Relaxed structures from a DFT study of interstitial Cu at the perfect screw dislocation in ZnSe (F-43m)

They can include metastable forms and reference structures, such as a clean host or a free molecule. Learned potentials proposed many of the starting structures, and made any amorphous part.

The defect in the dipole's cell (CuSe288Zn288, charge +1), relaxed in r2SCAN:
577
Lattice="21.2817 -19.6264 2.0022 20.5827 19.6264 -2.0039 0 0 16.0278" pbc="T T T"
Zn 30.054 10.255 -0.936
Se 13.794 9.333 -0.829
Se 27.723 9.478 -0.737
Zn 16.114 10.136 -0.668
Se 16.12 12.587 -0.673
Se 25.411 6.19 -0.552
Se 20.764 9.385 -0.577
Zn 23.068 10.236 -0.594
Zn 18.423 13.433 -0.552
Zn 25.381 13.53 -0.621
Se 18.462 6.078 -0.542
Zn 20.76 6.934 -0.504
Se 23.073 12.688 -0.549
Zn 18.478 3.628 -0.357
Se 18.408 15.884 -0.413
Zn 20.702 16.741 -0.366
Se 20.616 19.189 -0.085
Se 20.954 -0.44 0.043
Zn 16.344 0.34 0.048
Zn 23.222 0.434 0.027
Se 27.791 -0.384 0.073
Se 14.084 -0.515 0.155
Zn 21.039 -2.886 0.317
Se 5.658 2.924 0.315
Se 25.717 -3.645 0.408
Zn 14.112 -2.932 0.541
Zn 28.04 -2.867 0.504
Zn 35.895 3.573 0.514
Zn 7.929 3.8 0.585
Se 7.962 6.228 0.712
Se 30.409 -6.932 0.788
Zn 33.092 0.436 0.834
Se 33.507 2.856 0.837
Zn 11.808 -6.162 0.921
Se 11.805 -3.727 0.944
Se 10.298 9.394 0.942
Zn 32.748 -6.189 1.043
Se 32.759 -3.73 1.002
Zn 10.311 6.935 1.049
Zn 31.221 7.005 0.98
Se 31.221 9.443 1.048
Zn 12.63 10.163 1.146
Se 9.469 -6.922 1.175
Se 12.674 2.722 1.307
Se 14.968 6.041 1.328
Se 28.884 6.255 1.259
Se 17.287 9.322 1.343
Zn 26.552 10.287 1.287
Zn 14.951 13.407 1.312
Zn 35.071 -2.927 1.393
Zn 7.111 -2.848 1.435
Zn 28.822 3.838 1.368
Zn 17.28 6.869 1.441
Se 24.244 9.442 1.402
Zn 19.59 10.177 1.422
Se 19.597 12.631 1.446
Se 26.56 12.736 1.36
Se 4.784 -3.641 1.541
Zn 14.976 3.575 1.512
Se 21.938 6.136 1.509
Zn 24.233 6.995 1.453
Zn 21.899 13.481 1.467
Se 26.577 2.927 1.63
Se 21.883 15.934 1.612
Se 19.668 2.823 1.677
Zn 21.951 3.689 1.684
Se 6.897 -0.373 1.819
Se 35.057 -0.511 1.881
Zn 2.307 0.437 1.918
Zn 37.318 0.377 1.923
Zn 19.786 0.384 2.019
Se 17.515 -0.479 2.073
Se 24.397 -0.398 2.061
Zn 12.788 0.285 2.062
Zn 26.64 0.509 2.051
Zn 9.001 0.637 2.246
Se 20.015 -16.801 2.295
Zn 22.308 -15.936 2.274
Se 22.223 -3.69 2.34
Zn 4.484 3.745 2.332
Zn 17.573 -2.922 2.359
Zn 24.521 -2.849 2.379
Se 37.119 2.788 2.445
Se 22.285 -13.488 2.451
Zn 17.62 -12.742 2.53
Zn 24.587 -12.636 2.507
Zn 19.934 -9.442 2.538
Se 19.936 -6.988 2.51
Zn 22.24 -6.144 2.492
Se 15.282 -3.762 2.536
Se 17.625 -10.287 2.616
Se 24.593 -10.184 2.56
Se 26.915 -6.893 2.603
Zn 15.292 -6.202 2.642
Se 29.258 -3.618 2.572
Se 9.139 3.01 2.612
Se 15.301 -13.585 2.663
Zn 26.904 -9.351 2.681
Zn 12.98 -9.437 2.831
Zn 29.243 -6.097 2.755
Se 12.974 -6.994 2.896
Se 31.785 -0.435 2.879
Zn 32.431 3.751 2.903
Se 32.395 6.178 2.946
Zn 31.607 -2.902 2.974
Zn 10.656 -2.846 2.976
Se 33.91 -7.008 3.075
Se 11.476 6.085 3.099
Zn 30.051 10.267 3.087
Zn 8.305 -6.081 3.217
Se 10.783 -0.447 3.231
Zn 11.522 3.625 3.215
Se 13.793 9.331 3.176
Se 30.051 3.068 3.348
Zn 13.805 6.874 3.298
Zn 27.702 7.049 3.283
Se 27.72 9.486 3.275
Zn 16.118 10.121 3.327
Se 16.13 12.568 3.304
Se 36.226 -3.772 3.402
Se 8.311 -3.621 3.382
Se 20.763 9.386 3.431
Zn 23.067 10.237 3.412
Zn 18.427 13.432 3.448
Zn 25.381 13.53 3.387
Se 18.461 6.079 3.466
Se 25.408 6.192 3.457
Zn 20.759 6.934 3.502
Se 23.072 12.689 3.46
Zn 38.52 -2.925 3.598
Zn 3.6 -2.845 3.577
Zn 29.896 0.715 3.641
Se 16.186 2.773 3.568
Zn 18.477 3.629 3.649
Zn 25.398 3.754 3.623
Se 18.421 15.883 3.577
Zn 20.713 16.741 3.634
Se 23.128 2.874 3.708
Se 38.456 -0.48 3.903
Se 3.478 -0.394 3.881
Zn 40.732 0.387 3.946
Zn 5.731 0.504 3.872
Se 20.637 19.189 3.902
Se 20.954 -0.438 4.047
Zn 33.855 0.304 4.022
Zn 23.221 0.435 4.03
Se 27.841 -0.369 4.096
Zn 16.345 0.34 4.054
Se 14.084 -0.514 4.162
Se 23.482 -16.751 4.255
Zn 18.839 -15.981 4.333
Zn 21.041 -2.884 4.323
Se 5.659 2.923 4.323
Se 18.748 -3.732 4.373
Se 25.72 -3.639 4.415
Se 18.807 -13.533 4.51
Se 25.76 -13.439 4.511
Zn 21.113 -12.685 4.466
Se 21.111 -10.234 4.537
Se 23.421 -6.935 4.507
Zn 18.766 -6.181 4.512
Zn 14.113 -2.93 4.549
Zn 28.044 -2.857 4.521
Zn 35.909 3.6 4.513
Zn 16.466 -9.462 4.635
Zn 23.418 -9.39 4.557
Se 16.462 -7.016 4.635
Zn 25.73 -6.102 4.583
Zn 7.929 3.799 4.592
Zn 14.161 -12.715 4.704
Zn 28.064 -12.604 4.697
Se 28.074 -10.158 4.704
Se 33.604 2.739 4.745
Se 7.961 6.226 4.719
Se 14.147 -10.268 4.807
Se 30.407 -6.937 4.795
Zn 30.409 -9.398 4.912
Zn 11.809 -6.158 4.931
Se 10.294 9.389 4.949
Zn 32.744 -6.18 5.049
Se 11.805 -3.724 4.952
Se 32.743 -3.73 5.019
Zn 31.227 6.99 4.991
Zn 10.309 6.931 5.057
Se 31.223 9.432 5.059
Se 9.469 -6.913 5.189
Zn 12.626 10.157 5.152
Se 12.673 2.723 5.314
Se 14.967 6.041 5.334
Se 28.883 6.255 5.269
Zn 26.547 10.291 5.298
Zn 14.964 13.339 5.297
Zn 35.064 -2.945 5.397
Zn 7.11 -2.847 5.444
Zn 28.829 3.837 5.38
Zn 17.279 6.872 5.448
Se 17.283 9.326 5.352
Se 24.241 9.444 5.411
Zn 19.586 10.178 5.429
Se 26.558 12.739 5.37
Zn 14.976 3.575 5.518
Se 21.935 6.137 5.517
Zn 24.229 6.997 5.461
Se 19.591 12.633 5.453
Zn 21.895 13.483 5.474
Se 4.783 -3.64 5.551
Se 26.578 2.929 5.636
Se 21.877 15.936 5.622
Se 19.665 2.823 5.684
Zn 21.947 3.69 5.689
Se 6.894 -0.373 5.83
Se 35.04 -0.545 5.91
Zn 37.298 0.333 5.942
Zn 2.324 0.44 5.916
Zn 19.784 0.384 6.024
Zn 26.634 0.507 6.046
Se 17.514 -0.479 6.08
Se 24.391 -0.398 6.062
Zn 12.787 0.285 6.068
Se 20.017 -16.8 6.303
Zn 22.31 -15.936 6.282
Se 22.222 -3.689 6.348
Zn 8.999 0.636 6.258
Zn 4.484 3.745 6.34
Zn 17.572 -2.922 6.366
Zn 24.52 -2.849 6.386
Se 37.119 2.767 6.445
Se 22.285 -13.488 6.459
Zn 17.635 -12.732 6.538
Zn 24.587 -12.638 6.514
Zn 19.938 -9.437 6.546
Se 19.938 -6.985 6.518
Zn 22.241 -6.143 6.499
Se 15.281 -3.764 6.544
Se 17.63 -10.28 6.623
Se 24.591 -10.187 6.567
Se 26.907 -6.9 6.61
Zn 15.292 -6.204 6.65
Se 29.244 -3.636 6.582
Se 9.138 3.009 6.62
Se 15.32 -13.568 6.668
Zn 26.902 -9.355 6.687
Zn 12.979 -9.44 6.841
Zn 29.234 -6.106 6.759
Se 31.68 -0.464 6.798
Zn 32.456 3.643 6.843
Se 12.974 -6.997 6.904
Se 32.408 6.097 6.923
Zn 31.583 -2.877 7.001
Zn 10.656 -2.845 6.985
Se 33.905 -7.017 7.081
Se 11.475 6.084 7.107
Zn 30.052 10.258 7.095
Zn 8.303 -6.078 7.23
Se 10.783 -0.446 7.239
Zn 11.522 3.624 7.223
Se 13.792 9.328 7.183
Se 36.277 -3.855 7.344
Se 30.056 3.03 7.341
Zn 13.805 6.872 7.305
Zn 27.699 7.049 7.288
Se 27.718 9.486 7.283
Zn 16.116 10.122 7.343
Se 16.122 12.57 7.328
Se 8.31 -3.619 7.393
Se 20.76 9.387 7.438
Zn 23.063 10.238 7.42
Zn 25.377 13.532 7.396
Se 18.458 6.081 7.474
Se 25.404 6.193 7.463
Zn 20.756 6.935 7.51
Se 23.068 12.691 7.468
Zn 18.422 13.427 7.458
Zn 38.541 -2.937 7.595
Zn 3.596 -2.844 7.586
Zn 29.853 0.668 7.637
Se 16.184 2.772 7.575
Zn 25.391 3.754 7.624
Se 18.412 15.88 7.593
Zn 20.705 16.74 7.646
Se 23.122 2.873 7.712
Zn 18.475 3.629 7.656
Se 38.526 -0.49 7.879
Se 3.471 -0.393 7.894
Zn 40.783 0.393 7.935
Zn 5.726 0.503 7.883
Se 20.623 19.188 7.926
Zn 33.62 0.347 7.968
Zn 23.215 0.434 8.032
Se 20.949 -0.44 8.053
Se 27.789 -0.381 8.109
Zn 16.343 0.339 8.061
Se 14.083 -0.515 8.169
Se 23.484 -16.749 8.264
Zn 18.833 -15.992 8.343
Zn 21.037 -2.887 8.33
Se 5.658 2.923 8.331
Se 18.745 -3.736 8.38
Se 25.712 -3.646 8.425
Se 18.807 -13.54 8.519
Se 25.76 -13.439 8.519
Zn 21.112 -12.689 8.474
Se 21.11 -10.237 8.545
Se 23.418 -6.938 8.516
Zn 18.763 -6.185 8.52
Zn 28.035 -2.858 8.523
Zn 35.91 3.575 8.5
Zn 16.461 -9.47 8.642
Zn 23.416 -9.393 8.564
Se 16.458 -7.022 8.643
Zn 25.727 -6.107 8.591
Zn 14.111 -2.932 8.556
Zn 7.929 3.798 8.6
Zn 14.156 -12.734 8.706
Zn 28.064 -12.605 8.705
Se 28.072 -10.16 8.711
Se 7.961 6.226 8.727
Se 14.142 -10.284 8.814
Se 30.401 -6.944 8.8
Se 33.591 2.723 8.767
Zn 30.407 -9.403 8.92
Zn 11.808 -6.162 8.939
Se 11.804 -3.727 8.96
Se 32.741 -3.744 9.029
Zn 31.241 6.947 8.97
Se 10.295 9.388 8.957
Zn 32.735 -6.19 9.056
Zn 10.31 6.931 9.064
Se 31.227 9.398 9.055
Se 9.469 -6.92 9.197
Zn 12.628 10.154 9.159
Zn 35.102 -3.098 9.313
Se 12.673 2.722 9.322
Se 14.967 6.041 9.342
Se 28.885 6.246 9.265
Zn 26.545 10.291 9.304
Zn 14.957 13.358 9.325
Zn 28.825 3.829 9.35
Se 17.282 9.328 9.365
Se 24.238 9.444 9.417
Zn 19.586 10.178 9.439
Se 26.556 12.739 9.376
Zn 7.107 -2.846 9.453
Se 35.171 -0.682 9.52
Zn 14.976 3.574 9.527
Se 21.933 6.136 9.524
Zn 17.278 6.873 9.458
Zn 24.227 6.997 9.466
Se 19.589 12.632 9.464
Zn 21.892 13.482 9.483
Se 4.78 -3.639 9.559
Se 26.57 2.929 9.636
Se 21.874 15.936 9.632
Se 19.663 2.822 9.691
Zn 21.944 3.689 9.695
Se 6.893 -0.372 9.838
Zn 37.358 0.339 9.894
Zn 2.313 0.437 9.933
Zn 19.781 0.382 10.03
Se 17.512 -0.482 10.087
Se 24.37 -0.403 10.072
Zn 12.787 0.284 10.075
Zn 26.604 0.51 10.051
Se 20.018 -16.8 10.314
Zn 22.309 -15.933 10.291
Zn 8.998 0.636 10.266
Zn 4.483 3.745 10.348
Se 22.216 -3.694 10.355
Zn 17.57 -2.925 10.374
Zn 24.513 -2.854 10.391
Se 22.286 -13.486 10.468
Zn 17.625 -12.743 10.542
Zn 24.588 -12.635 10.522
Se 19.933 -6.991 10.525
Zn 22.236 -6.148 10.506
Se 37.091 2.746 10.457
Se 17.624 -10.29 10.631
Se 24.593 -10.184 10.575
Zn 19.933 -9.444 10.553
Se 26.917 -6.892 10.617
Se 15.279 -3.768 10.551
Se 29.272 -3.613 10.581
Se 9.139 3.01 10.628
Se 15.312 -13.589 10.674
Zn 26.905 -9.349 10.694
Zn 15.288 -6.209 10.657
Zn 12.976 -9.452 10.846
Zn 29.245 -6.088 10.762
Se 12.971 -7.007 10.911
Zn 32.409 3.608 10.859
Se 32.4 6.073 10.928
Zn 10.655 -2.846 10.991
Zn 31.616 -2.829 11.007
Se 31.864 -0.405 10.958
Se 33.906 -7.02 11.087
Se 11.476 6.085 11.114
Zn 30.055 10.25 11.086
Zn 8.301 -6.079 11.234
Se 10.783 -0.448 11.245
Zn 11.523 3.624 11.231
Se 13.793 9.33 11.192
Se 30.023 2.997 11.32
Zn 13.806 6.874 11.313
Zn 27.701 7.045 11.284
Se 27.72 9.482 11.284
Se 16.118 12.583 11.349
Se 36.241 -3.824 11.39
Se 8.309 -3.62 11.399
Se 20.761 9.386 11.446
Zn 16.114 10.132 11.354
Zn 23.064 10.237 11.428
Zn 25.377 13.53 11.403
Zn 29.858 0.616 11.534
Se 18.459 6.08 11.483
Se 25.405 6.193 11.467
Zn 20.758 6.934 11.518
Se 23.068 12.69 11.475
Zn 18.421 13.432 11.469
Zn 38.525 -2.943 11.606
Zn 3.592 -2.845 11.595
Se 16.185 2.772 11.584
Zn 25.388 3.754 11.625
Se 18.403 15.885 11.605
Se 23.12 2.872 11.719
Zn 18.476 3.629 11.665
Zn 20.7 16.74 11.655
Cu 34.928 -0.622 11.752
Se 38.459 -0.492 11.911
Se 3.47 -0.395 11.904
Zn 5.724 0.503 11.891
Se 20.612 19.188 11.933
Zn 23.205 0.434 12.042
Zn 40.739 0.382 11.956
Se 20.942 -0.443 12.062
Se 27.795 -0.386 12.096
Zn 16.344 0.339 12.069
Se 14.084 -0.516 12.176
Se 23.482 -16.751 12.272
Zn 21.034 -2.89 12.338
Se 5.658 2.924 12.337
Zn 18.814 -16.002 12.352
Se 18.742 -3.739 12.388
Se 25.712 -3.65 12.428
Se 18.797 -13.55 12.526
Se 25.759 -13.439 12.527
Zn 21.104 -12.695 12.481
Se 23.417 -6.941 12.522
Zn 18.759 -6.189 12.527
Zn 28.032 -2.862 12.509
Zn 35.893 3.552 12.536
Se 21.106 -10.242 12.552
Zn 16.456 -9.477 12.649
Zn 23.413 -9.396 12.571
Se 16.455 -7.028 12.65
Zn 25.726 -6.111 12.595
Zn 14.111 -2.933 12.563
Zn 7.929 3.8 12.607
Zn 14.147 -12.749 12.709
Zn 28.064 -12.604 12.712
Se 28.073 -10.158 12.718
Se 7.962 6.228 12.733
Se 14.138 -10.298 12.821
Se 30.405 -6.938 12.807
Zn 30.408 -9.4 12.926
Zn 11.807 -6.165 12.943
Se 33.499 2.829 12.891
Se 11.804 -3.729 12.965
Se 32.761 -3.748 13.026
Zn 32.985 0.427 12.978
Zn 31.234 6.962 12.961
Se 10.297 9.393 12.963
Zn 32.743 -6.2 13.064
Zn 10.31 6.934 13.071
Se 31.224 9.41 13.055
Se 9.469 -6.926 13.196
Zn 12.63 10.157 13.168
Se 12.674 2.723 13.328
Zn 28.818 3.826 13.337
Se 14.968 6.042 13.349
Se 28.886 6.243 13.263
Zn 26.55 10.286 13.308
Zn 14.955 13.388 13.344
Zn 35.091 -3.003 13.389
Se 17.282 9.33 13.372
Se 24.242 9.442 13.423
Zn 19.587 10.18 13.445
Se 26.559 12.735 13.381
Zn 7.107 -2.847 13.459
Zn 14.977 3.575 13.534
Se 21.937 6.135 13.531
Zn 17.278 6.875 13.465
Zn 24.231 6.995 13.474
Se 19.59 12.634 13.47
Zn 21.894 13.483 13.49
Se 4.779 -3.64 13.566
Se 26.569 2.926 13.639
Se 21.874 15.936 13.638
Se 19.667 2.821 13.699
Zn 21.949 3.689 13.705
Se 6.893 -0.373 13.845
Zn 2.304 0.435 13.938
Se 35.065 -0.617 13.999
Zn 37.31 0.339 13.955
Zn 19.783 0.382 14.042
Zn 26.609 0.508 14.046
Se 17.513 -0.481 14.095
Se 24.375 -0.404 14.075
Zn 12.788 0.285 14.082
Se 20.007 -16.806 14.32
Zn 22.302 -15.939 14.296
Zn 8.997 0.636 14.272
Se 22.218 -3.695 14.361
Zn 17.57 -2.925 14.381
Zn 24.516 -2.854 14.397
Zn 4.482 3.745 14.353
Se 22.281 -13.491 14.474
Zn 17.614 -12.752 14.549
Zn 24.584 -12.638 14.529
Se 19.933 -6.993 14.531
Zn 22.236 -6.149 14.512
Se 37.097 2.757 14.475
Se 17.62 -10.296 14.637
Se 24.591 -10.186 14.582
Zn 19.929 -9.447 14.559
Se 26.914 -6.894 14.624
Se 15.28 -3.767 14.557
Se 29.257 -3.619 14.586
Se 9.139 3.01 14.634
Se 15.296 -13.604 14.683
Zn 26.903 -9.352 14.701
Zn 15.289 -6.208 14.663
Zn 12.976 -9.449 14.849
Zn 29.242 -6.099 14.771
Se 12.972 -7.004 14.916
Zn 32.385 3.755 14.915
Zn 31.608 -2.925 14.99
Zn 10.655 -2.847 14.996
Se 31.772 -0.429 14.994
Se 32.384 6.179 14.963
Se 33.911 -7.015 15.097
Se 11.477 6.086 15.12
Zn 8.304 -6.082 15.236
Zn 11.523 3.625 15.237
Se 10.782 -0.448 15.251
Se 30.014 3.064 15.343
Zn 13.806 6.875 15.32
Zn 27.708 7.04 15.293
Se 36.233 -3.794 15.435
Se 8.311 -3.623 15.402
Zn 29.794 0.715 15.545
Zn 38.522 -2.937 15.626
Zn 3.592 -2.845 15.601
Se 16.186 2.772 15.59
Zn 25.399 3.752 15.638
Se 23.129 2.872 15.728
Se 38.467 -0.488 15.934
Se 3.466 -0.394 15.909
Zn 5.722 0.503 15.897
Zn 40.741 0.385 15.97
Se 23.481 -16.752 16.276
Zn 18.82 -15.995 16.358
Se 18.747 -3.735 16.394
Se 18.796 -13.545 16.532
Se 25.76 -13.438 16.532
Zn 21.104 -12.692 16.488
Se 23.419 -6.939 16.528
Zn 18.764 -6.184 16.533
Se 21.106 -10.24 16.558
Zn 23.414 -9.394 16.578
Zn 25.728 -6.108 16.604
Zn 14.155 -12.725 16.721
Zn 28.064 -12.602 16.719
Se 28.075 -10.155 16.725
Zn 16.462 -9.467 16.655
Se 16.46 -7.02 16.656
Se 14.143 -10.277 16.827
Zn 30.41 -9.396 16.933
